{"compound": "Y₂BiO₂(103) (I4/mmm)/CuSbS₂(001) (Pnma) interface", "method": "r2SCAN+rVV10", "shortest nearest-neighbour distance across the interface [Å]": 2.08, "interface dipole Δ [eV]": -0.54}
{"compound": "HfSe₂/ZrS₂ bilayer", "method": "HSE06 with r2SCAN's spin-orbit shift", "computed energy gap of ZrS₂ [eV]": 1.981, "computed energy gap of HfSe₂ [eV]": 1.132}
{"compound": "VGe2 on InGaAs2(001)", "method": "DFT-r2SCAN", "interfacial energy γ [J m⁻²]": 1.07}
{"compound": "film of HfB₂(0001) (P6/mmm) on 6H SiC(0001)B", "method": "r2SCAN+rVV10 with HSE06 band edges", "remark": "this method failed a lab check: a barrier's change between two metals on one substrate", "Schottky barrier to the conduction band [eV]": 0.53, "Schottky barrier to the valence band [eV]": 2.38}
{"compound": "Sn₃Ni/a-ZrO₂ stack", "method": "DFT-r2SCAN", "remark": "a learned potential made the glass", "work function of the separated electrode [eV]": 4.302, "work per unit area to separate the interface without relaxation [J m⁻²]": 0.382}
{"compound": "PtIn2 on AlN(0001)", "method": "r2SCAN with HSE06 band edges", "remark": "this method failed its lab check", "Schottky barrier to the conduction band [eV]": 2.54, "Schottky barrier to the valence band [eV]": 3.07}
{"compound": "MgTa₂O₆(100) (P4₂/mnm) covered by RuSi(100) (P2₁3)", "method": "r2SCAN+rVV10 with HSE06 band edges", "hole barrier from RuSi into MgTa₂O₆ [eV]": 3.16, "electron barrier from MgTa₂O₆ into RuSi [eV]": -0.59}
{"compound": "interface between Cu(001) and rhombohedral oxyfluoride-type YOF(0001)", "method": "r2SCAN+rVV10", "remark": "this method failed a lab check: a work of adhesion's change between two substrates", "interfacial cleavage energy [J m⁻²]": 0.49, "interfacial work of adhesion (bounded above by 2γ of the metal) [J m⁻²]": 0.49, "equilibrium contact angle [degrees]": 139}
{"compound": "a-La₀.₇Al₀.₃O₀.₉₁N₀.₃₉/Ge", "method": "DFT-r2SCAN", "remark": "a learned potential made the glass; this method failed its lab check", "insulator mass density ρ [g cm⁻³]": 5.341, "high-frequency dielectric constant of the insulator": 4.471}
{"compound": "largely disordered BaIr on amorphous Al2O3 with 2 O/nm² between them", "method": "r2SCAN with HSE06 band edges", "remark": "a learned potential made the glass; doubtful", "Schottky barrier to the valence band [eV]": 5.004}
{"compound": "AgW on amorphous HfO2", "method": "DFT-r2SCAN", "remark": "a learned potential made the glass; this method failed a lab check: effective work function on HfO₂", "Φm,eff [eV]": 3.944}
{"compound": "DyCl₃(001) (Cmcm)/AlNbO₄(001) (C2/m) interface", "method": "r2SCAN+rVV10", "work of separation (WoS) [J m⁻²]": 0.27, "shortest nearest-neighbour distance across the interface [Å]": 2.82, "interface dipole Δ [eV]": -0.65}
{"compound": "Si₀.₃₇₅Ge₀.₅₉₃₇₅Sn₀.₀₃₁₂₅/Ge heterostructure grown on Ge(001)", "method": "HSE06 with spin–orbit coupling", "electron barrier from Si₀.₃₇₅Ge₀.₅₉₃₇₅Sn₀.₀₃₁₂₅ into Ge [eV]": 0.166, "hole barrier from Si₀.₃₇₅Ge₀.₅₉₃₇₅Sn₀.₀₃₁₂₅ into Ge [eV]": -0.209, "computed energy gap of Si₀.₃₇₅Ge₀.₅₉₃₇₅Sn₀.₀₃₁₂₅ [eV]": 0.758, "computed energy gap of Ge [eV]": 0.716}
{"compound": "Nb₂AlC/α-Ga₂O₃(0001)", "method": "r2SCAN with HSE06 band edges", "remark": "this method failed its lab check", "Schottky barrier to the conduction band [eV]": -0.01, "Schottky barrier to the valence band [eV]": 4.63}
{"compound": "CdTe/Hg₀.₂₅Cd₀.₇₅S₀.₀₆₂₅Te₀.₉₃₇₅ heterostructure grown on CdTe(001)", "method": "HSE06 with spin–orbit coupling", "electron barrier from CdTe into Hg₀.₂₅Cd₀.₇₅S₀.₀₆₂₅Te₀.₉₃₇₅ [eV]": -0.405, "hole barrier from CdTe into Hg₀.₂₅Cd₀.₇₅S₀.₀₆₂₅Te₀.₉₃₇₅ [eV]": -0.117, "computed energy gap of CdTe [eV]": 1.266, "computed energy gap of Hg₀.₂₅Cd₀.₇₅S₀.₀₆₂₅Te₀.₉₃₇₅ [eV]": 0.745}
{"compound": "Cmcm DyCl3(010) on Fm-3m PbS(111)", "method": "r2SCAN+rVV10", "work of separation (WoS) [J m⁻²]": 0.16, "shortest nearest-neighbour distance across the interface [Å]": 3.47, "interface dipole Δ [eV]": 0.02}
{"compound": "Fd-3m ZrMo2(100) on I4/mcm AgAuF4(100)", "method": "r2SCAN+rVV10", "remark": "this method failed a lab check: work of separation", "work of separation (WoS) [J m⁻²]": 6.93}
{"compound": "InGaSb₂(100) (P-4m2) [zincblende (110)] covered by AlSb(110) (F-43m), coincidence cell 2", "method": "r2SCAN+rVV10 with dielectric-dependent hybrid r2SCAN band edges", "remark": "not checked against measurements", "hole barrier from AlSb into InGaSb₂ [eV]": -0.68, "electron barrier from InGaSb₂ into AlSb [eV]": 0.95}
{"compound": "CdSiAs₂(110) (I-42d) covered by AlAs(110) (F-43m)", "method": "r2SCAN+rVV10 with dielectric-dependent hybrid r2SCAN band edges", "remark": "not checked against measurements", "hole barrier from AlAs into CdSiAs₂ [eV]": -0.46, "electron barrier from CdSiAs₂ into AlAs [eV]": 0.24}
{"compound": "TaV on amorphous HfSiO4", "method": "r2SCAN with HSE06 band edges", "remark": "a learned potential made the glass; doubtful", "Schottky barrier to the valence band [eV]": 4.564}
{"compound": "InAs/AlGaSb (25% Al) heterostructure grown on In₀.₁₂₅Ga₀.₈₇₅Sb(001)", "method": "HSE06 with spin–orbit coupling", "electron barrier from InAs into Al₀.₂₅Ga₀.₇₅Sb [eV]": 1.036, "hole barrier from InAs into Al₀.₂₅Ga₀.₇₅Sb [eV]": -0.428, "computed energy gap of InAs [eV]": 0.182, "computed energy gap of Al₀.₂₅Ga₀.₇₅Sb [eV]": 0.791}
{"compound": "α-FeSi₂/Si(001), with P segregation", "method": "DFT-r2SCAN", "interfacial energy γ [J m⁻²]": 1.10}
{"compound": "Cr(110) (Im-3m)/CuTe(001) (Pmmn) interface", "method": "r2SCAN+rVV10", "work of separation (WoS) [J m⁻²]": 1.79, "shortest nearest-neighbour distance across the interface [Å]": 2.64, "work function difference (Cr minus CuTe) [eV]": 0.16}
{"compound": "ZnSSe (25% Se)/ZnS heterostructure grown on ZnS(001)", "method": "HSE06 with spin–orbit coupling", "electron barrier from ZnS₀.₇₅Se₀.₂₅ into ZnS [eV]": 0.063, "hole barrier from ZnS₀.₇₅Se₀.₂₅ into ZnS [eV]": 0.313, "computed energy gap of ZnS₀.₇₅Se₀.₂₅ [eV]": 3.012, "computed energy gap of ZnS [eV]": 3.388}
{"compound": "film of YSi₂(10-10) (P6/mmm) on InGaP₂(001) (P-4m2) [zincblende (100)]", "method": "r2SCAN+rVV10 with HSE06 band edges", "remark": "this method failed a lab check: a barrier's change between two metals on one substrate", "Schottky barrier to the conduction band [eV]": 0.41, "Schottky barrier to the valence band [eV]": 1.37}
{"compound": "P42/mmc PtS(100) on P63/mmc LaSeF(0001)", "method": "r2SCAN+rVV10", "work of separation (WoS) [J m⁻²]": 1.00, "shortest nearest-neighbour distance across the interface [Å]": 2.43, "interface dipole Δ [eV]": 2.11}
{"compound": "InAlSb (25% In)/AlSb heterostructure grown on AlSb(001)", "method": "HSE06 with spin–orbit coupling", "electron barrier from In₀.₂₅Al₀.₇₅Sb into AlSb [eV]": 0.008, "hole barrier from In₀.₂₅Al₀.₇₅Sb into AlSb [eV]": 0.185, "computed energy gap of In₀.₂₅Al₀.₇₅Sb [eV]": 1.350, "computed energy gap of AlSb [eV]": 1.543}
{"compound": "Fe₃Re/a-ZrO₂ stack", "method": "DFT-r2SCAN", "remark": "a learned potential made the glass", "work function of the separated electrode [eV]": 4.179, "work per unit area to separate the interface without relaxation [J m⁻²]": 2.462}
{"compound": "crystalline Tc/a-Al₂O₃ stack", "method": "DFT-r2SCAN", "remark": "a learned potential made the glass", "work function of the separated electrode [eV]": 4.715, "work per unit area to separate the interface without relaxation [J m⁻²]": 1.910}
{"compound": "film of Ta₂C(01-11) (P-3m1) on ZnF₂(101) (P4₂/mnm)", "method": "r2SCAN+rVV10 with HSE06 band edges", "remark": "this method failed a lab check: a barrier's change between two metals on one substrate", "Schottky barrier to the conduction band [eV]": 1.78, "Schottky barrier to the valence band [eV]": 4.37}
{"compound": "Li₃As(0001) (P6₃/mmc) covered by SrSe(100) (Fm-3m)", "method": "r2SCAN+rVV10 with HSE06 band edges", "hole barrier from SrSe into Li₃As [eV]": -1.60, "electron barrier from Li₃As into SrSe [eV]": 0.26}
{"compound": "germanium sitting on aluminum or indium sites where the In₀.₅Al₀.₅As layer meets the underlying InP(001)", "system": "1.43×10¹⁴ per cm²", "method": "DFT-r2SCAN", "segregation energy from bulk InP [eV]": -0.10, "segregation energy from bulk In₀.₅Al₀.₅As [eV]": 0.00, "impurity transfer energy from bulk InP to bulk In₀.₅Al₀.₅As [eV]": -0.10}